Simulation summary

Crystal & Space group & Case & Theory & Remark & Isotropic hyperfine splitting constant of ²⁰⁷Pb [MHz] & b for ²⁰⁷Pb (A∥ = a + 2b) [MHz] \\
\hline
B1 MgO & - & Pb-for-Mg substitution (Pb_Mg), charge +1, spin 1/2, about Oh symmetry, nucleus: Pb with 6 O at 2.24 Å, part of the defect and with the most spin & PBEsol on HSE06 geometries & the isotropic part lacks core polarization & 36362 & 0.00 \\
wurtzite ZnO & P6_3mc & Pb-for-Zn substitution (Pb_Zn), charge +1, spin 1/2, about C3v symmetry, nucleus: Pb with 4 O at 2.17 to 2.19 Å, part of the defect and with the most spin & PBEsol on HSE06 geometries & the isotropic part lacks core polarization & 20122 & 0.96 \\